DFT results

splitting of chemisorbed CHNH2 into adsorbed CHNH and a hydrogen adatom on Si-terminated TaSi2(10-12) | r²SCAN+rVV10//rev-vdW-DF2 (remark: not checked against measurements; the surface itself rearranges) | Δ_rE for separately adsorbed species -0.36 eV
clean Ir(111), reaction aniline → C6H6N* + H* (by C-H scission), 1.02 nm² cell | r²SCAN+rVV10 (remark: not checked against measurements) | energy of the adsorbed products relative to the separated reactants, with surface annealing -2.24 eV
the reaction CHOH* → COH* + H* on Co/Si-terminated CoSi2(110) | r²SCAN+rVV10//rev-vdW-DF2 (remark: not checked against measurements) | Δ_rE for separately adsorbed species 0.25 eV
reaction N2* → 2 N* on N/Ti-terminated TiN(100) | r²SCAN+rVV10//rev-vdW-DF2 (remark: not checked against measurements) | Δ_rE for separately adsorbed species 2.42 eV
decomposition of chemisorbed or physisorbed CH3N(CH)CH3 to surface-bound CH3N(C)CH3 and H on Al/Rh-terminated RhAl(110) | RPBE//rev-vdW-DF2 (remark: not checked against measurements) | Δ_rE for separately adsorbed species -0.33 eV
bare wurtzite ZnO(10-10), etch step HBr(g) → Br (on 1 Zn) + H (on 1 O) (HBr splitting its H-Br bond, starting over Zn and O), 1.34 nm² cell | HSE06-D3(BJ)//r²SCAN+rVV10 (remark: not checked against measurements) | reaction energy from separated reactants to product -2.40 eV | energy of the same dissociation (from the separated reactants to its lowest product found, which may be bonded otherwise than in the equation) -2.52 eV
the reaction CH3N(CH)CH2* → CH3N(CH)CH* + H* on Mo(110) | RPBE//rev-vdW-DF2 (remark: not checked against measurements) | Δ_rE for separately adsorbed species -0.35 eV
clean Pt(111), reaction [C6H15O3Si]* + MoO2Cl2 → Cl* + [C6H15O3Si]MoO2Cl* at a full inhibitor layer of trimethoxy(propyl)silane (bound by Si(nPr)(OMe)3 → SiC6H15O3* + ½ H2; 1.8 per nm²), 1.67 nm² cell | optB88-vdW//r²SCAN+rVV10 (remark: not checked against measurements) | ΔE_rxn (separated reactants → adsorbed products) -0.72 eV
clean GaN (10-10), reaction Al (adatom) + Ga (top layer) → Al (top layer) + Ga (adatom) (an adatom's exchange into the top layer), 1.32 nm² cell | rev-vdW-DF2//r²SCAN+rVV10 (remark: not checked against measurements) | E_rxn -1.73 eV
clean Ru(0001), reaction Ru(C6H6)(chd) → C12H13Ru* + H* (by C-H scission; Ru(C6H6)(chd) = (benzene)(1,3-cyclohexadiene)ruthenium) at a full inhibitor layer of butanethiol (bound by BuSH → C4H9S* + ½ H2; 5.7 per nm²), less one molecule per cell,, 1.57 nm² cell | optB88-vdW//r²SCAN+rVV10 (remark: not checked against measurements) | ΔE_rxn (separated reactants → adsorbed products) 0.14 eV
fluorinated silica glass (SiOF) at 7 at.% F (simulated as Si36F8O68), reaction Si-F + NH3 → Si-NH2 + HF of one molecule with one Si-F bond, lowest found in a search over such bonds | rev-vdW-DF2 on r²SCAN+rVV10 geometries (remark: the same calculation in r2SCAN+rVV10 missed its lab check on reaction energies; the glass is a bond-switching model) | energy change on reaction (starting from the free gas and the empty glass, by-product lost to the gas phase, negative if energetically favoured) 0.64 eV
clean Si(001)-(2×1) under −3.0% biaxial strain, reaction 2 P (top layer) → P2(g) + a dimer vacancy (desorption of a group V dimer) at the two atoms of one dimer (bare P and bare P), 2.22 nm² cell | r²SCAN+rVV10 (remark: not checked against measurements) | ΔE to the non-interacting products (reaction energy) 4.48 eV
P-doped silica glass (PSG, atomic P/Si = 1/8, Si32P4O74 supercell), reaction Si-O + NH3 → Si-NH2 + H-O of one molecule with one Si-O bond, at one 1.62 Å bond picked as typical, with the attacked Si bonded to 4 O, and the leaving O to 2 Si at an angle of 131° to the bond | PBE0-D3(BJ) on r²SCAN+rVV10 geometries (remark: the same calculation in r2SCAN+rVV10 missed its lab check on reaction energies; the glass is a bond-switching model) | energy of reaction from the separated gas molecule and glass, negative when energetically favored 0.96 eV
decomposition of chemisorbed or physisorbed Ni(CH2CHCH2)2 to surface-bound Ni(CH2CHCH2)(CH2CHCH) and H on Ni/Si-terminated NiSi(111) | r²SCAN+rVV10//rev-vdW-DF2 (remark: this method puts whole depositions too far uphill) | Δ_rE for separately adsorbed species -0.88 eV
hydroxylated tetragonal SrTiO3(001), SrO-ended, with 3.3 OH that bridge two Sr and 3.3 lattice OH per nm², etch step *Sr + *OH + HCl(g) + H2O(g) → *Sr-Cl + H2O(g) + H2O(g) (HCl turning OH into H2O, with H2O as the proton's relay, with its Cl going to Sr), 1.21 nm² cell | ωB97M-V//r²SCAN+rVV10 (remark: not checked against measurements; the surface is metastable, as it has a lower form) | net reaction energy including product desorption, relative to the separated reactants -1.15 eV
amorphous Al2O3 surface with an OH density of 7.2 nm⁻², reaction O-H* + SiMe2Cl2 → O-SiMe2Cl* + HCl (SiMe2Cl2 = dichlorodimethylsilane), 1.11 nm² cell | HSE06-D3(BJ)//r²SCAN+rVV10 (remark: not checked against measurements; one patch of a glass that a learned potential made; the slab has a lower form) | energy of the separated products relative to the separated reactants -0.66 eV
*CH3CH(C)NCHCNCCH2 → *CH3CH(C)NCHCNCCH + *H over Ni(111) | RPBE//rev-vdW-DF2 (remark: not checked against measurements) | Δ_rE for separately adsorbed species -0.18 eV
amorphous Si3N4 with 4.3 NH2 and 4.3 NH per nm², reaction [CHO2]* + Mo(CO)6 → [CHO2]Mo(CO)5* + CO at a full inhibitor layer of HCOOH (bound by HCOOH + NH2* → CHO2* + NH3; 4.3 per nm²), 1.16 nm² cell | ωB97M-V//r²SCAN+rVV10 (remark: not checked against measurements; its edge-sharing tetrahedra may be unusually reactive; one patch of a glass that a learned potential made; the separated products may be too high; the slab has a lower form) | energy of the separated products relative to the separated reactants 0.37 eV
the reaction Al(CH3)2ClI* → Al(CH3)2Cl* + I* on Al-terminated γ-TiAl(110) | rev-vdW-DF2 (remark: this method puts whole depositions too far uphill) | Δ_rE for separately adsorbed species -0.19 eV
Rh(CH2CHCH2)(ad) + H(ad) → Rh(ad) + CH3CHCH2(ad) on Rh(211) | rev-vdW-DF2 (remark: this method puts whole depositions too far uphill) | Δ_rE for separately adsorbed species 0.33 eV
dissociation of Ni(CH3CH(CH3)NCHCNCH(CH3)CH3)* into Ni* and CH3CH(CH3)NCHCNCH(CH3)CH3* on Si-terminated NiSi2(111) | r²SCAN+rVV10//rev-vdW-DF2 (remark: this method puts whole depositions too far uphill) | Δ_rE for separately adsorbed species -0.39 eV
amorphous SiCN:H dielectric whose H atomic fraction is 39% (represented by Si36N22C28H54), reaction Si-C + HBr → Si-Br + H-C of one molecule with one Si-C bond, at one 1.91 Å bond picked as typical, with the attacked Si bonded to 1 N and 3 C, and the leaving C to 4 Si at angles of 99°, 102° and 108° to the bond | PBE0-D3(BJ) on r²SCAN+rVV10 geometries (remark: the same calculation in r2SCAN+rVV10 missed its lab check on reaction energies; the glass is a bond-switching model; the molecule splits at another bond first) | energy of reaction from the separated gas molecule and glass, negative when energetically favored 0.27 eV
reaction Cu(acac)* + O* → Cu* + CH3C(O)2CHC(CH3)O* on Cu(111), acac: acetylacetonate | rev-vdW-DF2 (remark: this method puts whole depositions too far uphill) | Δ_rE for separately adsorbed species 0.86 eV
clean Co(0001), reaction CoCp2 → Co(C5H5)* + C5H5* (CoCp2 = bis(cyclopentadienyl)cobalt), 0.84 nm² cell | optB88-vdW//r²SCAN+rVV10 (remark: not checked against measurements) | ΔE_rxn (separated reactants → adsorbed products) -2.78 eV
the reaction SiO* → O* + Si* on Si-terminated PtSi(011) (axes b < a < c) | rev-vdW-DF2 (remark: not checked against measurements; the surface itself rearranges) | Δ_rE for separately adsorbed species 0.93 eV
methylated a-SiO2 (SiOCH model) with 2.8 Si-CH3 and 1.4 OH per nm², reaction O-H* + Ru(EtCp)2 → O-Ru(EtCp)* + EtCpH (Ru(EtCp)2 = bis(ethylcyclopentadienyl)ruthenium) at a full inhibitor layer of (dimethylamino)dimethyl(3,3,3-trifluoropropyl)silane (bound by SiMe2(C2H4CF3)(NMe2) + H* → SiC5H10F3* + C2H7N; 0.7 per nm²), 1.45 nm² cell | HSE06-D3(BJ)//r²SCAN+rVV10 (remark: not checked against measurements; includes a rearrangement of the surface; one patch of a glass that a learned potential made; the slab may have a lower form) | ΔE_rxn (separated reactants → adsorbed products) 1.17 eV | energy of the separated products relative to the separated reactants 2.48 eV
Mo(NH)(OH)Cl2* → Mo(NH)(OH)Cl* + Cl* on the Mo/N-terminated β-Mo2N(001) surface | rev-vdW-DF2 (remark: this method puts whole depositions too far uphill; the program warned about an electronic state) | Δ_rE for separately adsorbed species 0.22 eV
bare Si0.5Ge0.5(100), with buckled dimers (p(2×2)), reaction PH2(tBu) → PH2* + tBu* (PH2(tBu) = (tert-butyl)phosphine), 1.22 nm² cell | HSE06-D3(BJ)//r²SCAN+rVV10 (remark: not checked against measurements; one random arrangement of the alloy) | ΔE_rxn (separated reactants → adsorbed products) -1.94 eV
(2×1)-reconstructed Ge(100) carrying one Cl on every dimer atom, etch step (*Ge)GeCl3 + *Ge-Cl → *Ge-*Ge + GeCl4(g), where the two that stay were already bonded before the step (GeCl4 leaving, with a neighbour's Cl; once the site has reacted with 2 Cl2), 1.28 nm² cell | rev-vdW-DF2//r²SCAN+rVV10 (remark: r2SCAN+rVV10 missed its lab check on desorption; includes the strain of a crowded layer) | ΔE_r for forming the separated products -0.60 eV
step MoO(OH)* + H* → MoO* + H2O* on the Si-terminated (112) facet of the tetragonal phase of MoSi2 | RPBE//rev-vdW-DF2 (remark: this method puts whole depositions too far uphill) | Δ_rE for separately adsorbed species 1.05 eV
splitting of chemisorbed SiBrCl3 into adsorbed SiCl3 and a bromine adatom on Si-terminated NbSi2(10-12) | optB88-vdW//rev-vdW-DF2 (remark: not checked against measurements) | Δ_rE for separately adsorbed species -1.20 eV
the reaction Ni(cyclo[C(CHCH3)CHCHCHCH])(EtCp)* → Ni(EtCp)* + cyclo[C(CHCH3)CHCHCHCH]* on Ni-terminated δ-Ni2Si(100) (axes b < a < c) | rev-vdW-DF2 (remark: this method puts whole depositions too far uphill) | Δ_rE for separately adsorbed species -0.22 eV